Task: estimate the r²SCAN+U result for beta-BiFeO3 in Pnma.
Answer: mean Bader atomic volume of bismuth 16.4 Å3, mean Bader atomic volume of iron 7.5 Å3 and mean Bader atomic volume of oxygen 12.1 Å3

Task: estimate the r²SCAN+rVV10 result for TiF4 in Pnma.
Answer: mean Bader atomic volume of titanium 6.6 Å3 and mean Bader atomic volume of fluorine 14.9 Å3

Q: What does r²SCAN+U+rVV10 give for monoclinic NaTl2VCl6 in C2/m, no. 12?
A: The mean Bader atomic volume of sodium is 8.7 Å3, the mean Bader atomic volume of thallium is 33.2 Å3, the mean Bader atomic volume of vanadium is 9.2 Å3 and the mean Bader atomic volume of chlorine is 30.2 Å3.

Task: estimate the r²SCAN result for rhombohedral La2Au6Ga3 in R-3c, no. 167.
Answer: mean Bader atomic volume of lanthanum 21.6 Å3, mean Bader atomic volume of gold 23.0 Å3 and mean Bader atomic volume of gallium 14.3 Å3